SCAN+rVV10 gives Ga5N2As3 (space group R3m) (remark: doubtful: it includes the strain energy of another functional's geometry) a formation energy of -0.14 eV/atom. r²SCAN predicts that RbIn3I4 (space group Cmmm) has a formation energy of -0.92 eV/atom. PET-MAD-S 1.6 (machine-learned potential) gives InAl3NAs3 (space group P3m1) a formation energy of -0.33 eV/atom. r²SCAN predicts that ScSbIn2O6 (space group R3) has a formation energy of -2.14 eV/atom. BEEF-vdW gives K3Tl3H4F2 (space group C2) (remark: doubtful: it includes the strain energy of another functional's geometry) a formation energy of -0.70 eV/atom. PET-OMat-S (machine-learned potential) predicts that Au8In (space group I4/mmm) has a formation energy of -0.07 eV/atom. SOGGA predicts that CaCuAuSn2 (space group P1) (remark: doubtful: it includes the strain energy of another functional's geometry) has a formation energy of -0.43 eV/atom. GGA-PBEsol gives Mn5Au (space group Cmmm) a formation energy of 0.09 eV/atom. PET-MAD-S 1.6 (machine-learned potential) predicts that CaLa3Te4 (space group Cmmm) has a formation energy of -1.82 eV/atom. GGA-PBEsol predicts that Ag2SiTe3 (space group Imm2) has a formation energy of -0.01 eV/atom. rSCAN gives Pb2HfTiO6 (space group P4/mmm) a formation energy of -2.71 eV/atom. LDA gives NaLiZnS2 (space group I-4m2) (remark: doubtful: it includes the strain energy of another functional's geometry) a formation energy of -1.11 eV/atom. HSE gives Au5Zn (space group P-62m) (remark: doubtful: it includes the strain energy of another functional's geometry) a formation energy of -0.08 eV/atom. PET-OMat-S (machine-learned potential) predicts that Ni2IrPtCu2Al2 (space group P-4m2) has a formation energy of -0.39 eV/atom. PET-OMAD-S (machine-learned potential) predicts that Sn4SSeTe2 (space group Cmmm) has a formation energy of -0.32 eV/atom. r2SCAN+rVV10 predicts that WMoSi3C5 (space group R3m) (remark: doubtful: it includes the strain energy of another functional's geometry) has a formation energy of 0.14 eV/atom.